DFT results

NbWSi4 [C2/m], -2% biaxial strain in the (001) plane / DFT-PBEsol / density of states within about 0.2 eV of the Fermi level: 0.269 states/eV per atom / energy relative to the unstrained cell: 15.93 meV/atom / mean in-plane stress, positive in tension: -9.184 GPa
orthorhombic intermetallic RuCo [Cmmm] / DFT-PBEsol / density of states within about 0.2 eV of the Fermi level: 1.604 states/eV per atom / mean Fermi velocity: 3.239 10⁵ m/s / spin polarisation near the Fermi level: -18.28 % / largest spin moment on one atom: 1.574 μB
Hf4In2CN [P-3m1] / DFT-PBE / density of states within about 0.2 eV of the Fermi level: 0.348 states/eV per atom
tetragonal NbZrC2 (niobium zirconium carbide) [P4/nmm] / DFT-PBE (remark: doubtful) / density of states within about 0.2 eV of the Fermi level: 0.334 states/eV per atom
orthorhombic Co2BaCO [Fmmm] / DFT-PBEsol / density of states within about 0.2 eV of the Fermi level: 0.465 states/eV per atom / largest spin moment on one atom: 0.000 μB
monoclinic ZrSnSe4 (zirconium tin selenide) [C2/m] / PBE+D3(BJ) (remark: doubtful) / density of states within about 0.2 eV of the Fermi level: 0.242 states/eV per atom
trigonal Sn2C (tin carbide) [P-3m1] / DFT-r2SCAN / density of states within about 0.2 eV of the Fermi level: 0.532 states/eV per atom
monoclinic NiCoGeSi [P21], +1.5% equibiaxial strain in (010) / DFT-r2SCAN / density of states within about 0.2 eV of the Fermi level: 0.427 states/eV per atom
tetragonal intermetallic MnFe2Ni3 [P4/mmm], +1% equibiaxial strain in (001) / DFT-PBEsol / density of states within about 0.2 eV of the Fermi level: 1.026 states/eV per atom / spin polarisation near the Fermi level: 22.51 % / largest spin moment on one atom: 2.525 μB / energy relative to the unstrained cell: 2.012 meV/atom / mean in-plane stress, positive in tension: 2.992 GPa
monoclinic Ti3PtSi4 (titanium platinum silicide) [Pm], under uniaxial strain of -1% in the [001] direction / DFT-PBEsol / density of states within about 0.2 eV of the Fermi level: 0.643 states/eV per atom
orthorhombic CoSrOS [Pmmm], at p = 2 GPa / DFT-PBE / density of states within about 0.2 eV of the Fermi level: 0.662 states/eV per atom / mean Fermi velocity: 3.333 10⁵ m/s / spin polarisation near the Fermi level: -76.00 % / largest spin moment on one atom: 1.821 μB
hexagonal intermetallic TaSn [P63/mmc] / rSCAN / density of states within about 0.2 eV of the Fermi level: 0.890 states/eV per atom
CoPt3Si4 [Pm], +1% biaxial strain in the (001) plane / DFT-PBEsol / density of states within about 0.2 eV of the Fermi level: 0.264 states/eV per atom / energy relative to the unstrained cell: 2.880 meV/atom / mean in-plane stress, positive in tension: 3.269 GPa
hexagonal intermetallic Ni3InBi [P-6m2] / DFT-PBE / density of states within about 0.2 eV of the Fermi level: 0.657 states/eV per atom
ZnSiP2 [P3m1] / DFT-r2SCAN / density of states within about 0.2 eV of the Fermi level: 0.172 states/eV per atom / mean Fermi velocity: 3.445 10⁵ m/s
tetragonal gadolinium nickel borocarbide [I4/mmm] / DFT-PBE / density of states within about 0.2 eV of the Fermi level: 0.475 states/eV per atom / spin polarisation near the Fermi level: -8.93 % / largest spin moment on one atom: 6.760 μB
tetragonal intermetallic Ni3Pt2Mn [P4/mmm] / WC / density of states within about 0.2 eV of the Fermi level: 1.219 states/eV per atom / spin polarisation near the Fermi level: -23.68 % / largest spin moment on one atom: 3.472 μB
SnWSe5 [I4mm] / DFT-PBEsol / density of states within about 0.2 eV of the Fermi level: 0.399 states/eV per atom
CoRh4Al5 [P4/m], at 20 GPa / PW91 / density of states within about 0.2 eV of the Fermi level: 0.257 states/eV per atom
hexagonal MoReS4 (molybdenum rhenium sulfide) [P-6m2], at p = 1 GPa / DFT (LDA) / density of states within about 0.2 eV of the Fermi level: 0.536 states/eV per atom / largest spin moment on one atom: 0.000 μB
GeZrCSn [Pmm2] / revPBE / density of states within about 0.2 eV of the Fermi level: 0.458 states/eV per atom / mean Fermi velocity: 4.673 10⁵ m/s
Cd3Al [I4/mmm], at 8 GPa / RPBE / density of states within about 0.2 eV of the Fermi level: 0.323 states/eV per atom / mean Fermi velocity: 14.12 10⁵ m/s
TaCu2Al [P4mm] / DFT-PBEsol / density of states within about 0.2 eV of the Fermi level: 0.376 states/eV per atom / mean Fermi velocity: 5.712 10⁵ m/s
hexagonal WSbBr [P-6m2] / DFT (LDA) / density of states within about 0.2 eV of the Fermi level: 0.766 states/eV per atom